DFT results

compound	symmetry	case	method	remark	result	experiment
UAl₄	Imma	-	PBEsol	not the ground state	average volume per atom 18.2 Å³ per atom	-
Hf₅TaAg₂	P-4m2	-	PBEsol	-	density of states within about 0.4 eV of the Fermi energy 0.909 states/eV per atom; mixing energy relative to Ta₃Ag and Hf₃Ag in the Pm-3n structure -6.449 meV atom⁻¹	-
IrRh₂Co₄(100) surface	C2/m	12.7 Å thin film	PBEsol	-	density of states within about 0.2 eV of the Fermi energy 1.467 states/eV per atom; spin polarization near E_F -24.33 %; maximum local spin moment 1.871 μB	-
InAl₄PSb₄	I-4	Se replacing Sb (Se_Sb), sublattice concentration 1/12	HSE06	-	theoretical maximum gap around the Fermi energy 1.686 eV; theoretical HOMO-LUMO energy gap ΔE_HL 0.000 eV	-
ZrCu₆Ga₆	C2/m	neutral vacancy on the Cu sublattice (V_Cu) (site 1 of 2), 26-atom supercell, elemental reference states	r2SCAN	-	defect formation energy 0.81 eV	-
CaCo2P2	-	(100) film, about 8 Å thick (on the ordered crystal's own axes), with Ba for the outermost Ca	PBEsol	-	work function φ 3.06 eV	-
MgSn₃Zn₂O₆	Cm	neutral Mg antisite on the Zn site (Mg_Zn) (site 1 of 2), 24-atom supercell, elemental reference states	LDA	doubtful: it includes the strain energy of another functional's geometry	defect formation energy -2.33 eV	-
MgCN2	-	(11-20) film, about 8 Å thick, with Zn for the outermost Mg	EV93	-	ionisation energy 5.23 eV	-
Zr₃V₃C	Fd-3m	-	r2SCAN	-	density of states within about 0.4 eV of the Fermi energy 1.260 states/eV per atom	-
Fr3RbAg4	Pmmm	-	PET-MAD-S 1.6 (machine-learned potential)	-	average volume per atom 44.0 Å³ per atom	-
Mg₂TeS	Cmmm	-	r2SCAN	-	E_f -1.31 eV/atom	-
TaCo₇	Fm-3m	Hf replacing Ta (Hf_Ta), sublattice concentration 1/4	r2SCAN+rVV10	-	density of states within about 0.4 eV of the Fermi energy 0.724 states/eV per atom; spin polarization near E_F -70.87 %; total magnetic moment per cell 39.36 μB; maximum local spin moment 2.073 μB	-
CaTl3	Pm-3m	(311) surface, 8.6 Å film	vdW-DF-C09	-	theoretical energy gap 0.00 eV	bulk CaTl3 (Pm-3m): band gap = 0 eV (a metal, no gap)
Pd₅AuAl₆	P2/m	-	rMS-RPBEl	doubtful: it includes the strain energy of another functional's geometry	E_f -0.88 eV/atom	-
Pt₃AuZn₂	P4/mmm	neutral vacancy on the Pt sublattice (V_Pt) (next to 4 Pt and 8 Zn), 24-atom supercell, elemental reference states	PBEsol	-	defect formation energy 1.23 eV	-
CdHgSeTe	Pmc2₁	-	r2SCAN	-	a-axis length 4.504 Å; b-axis lattice constant 7.762 Å; c lattice constant 7.369 Å	-